Calculations on AlAsPSb [Cc, monoclinic] (same cell size and shape as TlAlPAs) with GGA-PBEsol yield an average nearest-neighbor distance of 2.448 angstrom and an average of the 4 shortest interatomic distances from the Sb site of 2.758 angstrom.

Calculations on Ga5As4Sb [R3m] with GFN1-xTB (tight binding) yield a lowest zone-center optical phonon frequency (negative if imaginary) of 24.93 1/cm.

Calculations on SSiY2 [P4/mmm, tetragonal] with GGA-PBEsol (remark: without LO-TO splitting) yield a highest-frequency Γ mode without LO–TO splitting of 314 1/cm.

Calculations on Cd2O6SrTe [R-3, rhombohedral] with MACE-MPA-0+D3(BJ) (machine-learned potential) yield a bulk modulus B0 of 107 GPa.

With rVV10, we obtain for PtSeTe [C2/m] (+2.25% shear strain between [010] and [001]) a D(E) averaged from about 0.2 eV below to about 0.2 eV above EF of 0.394 states/eV per atom, an energy difference ΔE with respect to the unstrained lattice of 1.720 meV per atom and a shearing stress (τ) of 1.010 GPa.

Calculations on Hf3Si2V [Cmmm, orthorhombic] with MS0 yield a calculated Eg of 0.00 eV.

With HSE, we obtain for YScCS [R3m] a cell volume per atom of 17.0 Å3/atom.

Calculations on Mg4Zn2S3Se3 [P3m1] with MACE-MPA-0 (machine-learned potential) yield a G_Hill of 20.63 GPa, a VRH Young's modulus of 54.78 GPa, an elastic tensor component C11 of 82.23 GPa, an elastic tensor component C12 of 41.95 GPa, an elastic tensor component C13 of 34.69 GPa and an elastic tensor component C33 of 90.42 GPa.

Calculations on Sn2PtS4Se2 [C2/m] (+0.5% biaxial strain in the (100) plane) with rVV10 yield a lowest zone-center optical phonon frequency (negative if imaginary) of 51.38 1/cm.

With r²SCAN, we obtain for Mg2NiSc2 [I4/mmm, tetragonal] (-2% biaxial strain parallel to (001)) a D(E) averaged from about 0.2 eV below to about 0.2 eV above EF of 0.519 states/eV per atom and an average in-plane stress (tensile positive) of -1.084 GPa.

Calculations on Al2CuPdZr2 [C2/m, monoclinic] with HISS yield a cell volume per atom of 16.8 Å3/atom.

Calculations on Al2LaPt5 [I4/mmm, tetragonal] with PET-OMat-S (machine-learned potential) yield a cell volume per atom of 16.9 Å3/atom.

Calculations on Al2HfZn [P4/mmm, tetragonal] with HSE yield a D(E) averaged from about 0.2 eV below to about 0.2 eV above EF of 0.204 states/eV per atom and a mean magnitude of the group velocity on the Fermi surface of 9.945 10⁵ m/s.

Calculations on BaMn2OP2 [P4/mmm, tetragonal] with DFT-LDA yield a D(E) averaged from about 0.4 eV below to about 0.4 eV above EF of 0.700 states/eV per atom and a maximum local spin moment of 2.500 μ_B.

Calculations on Mn2AlPd9 [P-3m1] with rVV10 (remark: doubtful: it includes the strain energy of another functional's geometry) yield an E_form of -0.30 eV per atom.

Calculations on Al2AsGa2P2Sb [Pmm2, orthorhombic] with SCAN yield a CBM effective mass of 0.17 m₀.

With PET-OMat-S (machine-learned potential), we obtain for FeGaGe [F-43m, cubic] (remark: without LO-TO splitting) a highest-frequency Γ mode without LO–TO splitting of 209 1/cm.

Calculations on In4NAs3 [R3m] (-0.8% biaxial strain in the (0001) plane) with r²SCAN yield a strain component in the direction normal to (0001) of 0.507 %.

Calculations on Na2CaCl4 [C2/m] with r²SCAN yield a lowest zone-center optical phonon frequency (negative if imaginary) of 60.15 1/cm, an average high-frequency dielectric constant of 2.460 and an isotropically averaged refractive index n(λ → ∞) of 1.569.

Calculations on Bi2MgO4 [C2/m, monoclinic] with r²SCAN yield an average distance from Bi to its 3 nearest neighbors of 2.180 angstrom.

Calculations on AlTiPt6 [P4/mmm] with EAM (force field) yield an elastic tensor component C44 of 68.88 GPa, a Poisson's ratio from the Hill-averaged bulk and shear moduli of 0.393, an isotropic aggregate VP of 4.243 km s⁻¹, a polycrystalline transverse sound velocity of 1.785 km s⁻¹ and a θD from the mean sound velocity of 242.4 K.

With DFT-LDA, we obtain for IrLiS2 [R-3m, rhombohedral] (remark: doubtful) an average high-frequency dielectric constant of 11.59 and an isotropically averaged refractive index n(λ → ∞) of 3.405.

With DFT-LDA, we obtain for NiAs-type AlP [P6_3/mmc, hexagonal] (at a pressure of 2 GPa) a lowest zone-center optical phonon frequency (negative if imaginary) of 199.4 1/cm.

Calculations on Cd2Zr3O8 [C2/m] with GGA-PBEsol (remark: without LO-TO splitting) yield a highest-frequency Γ mode without LO–TO splitting of 648 1/cm.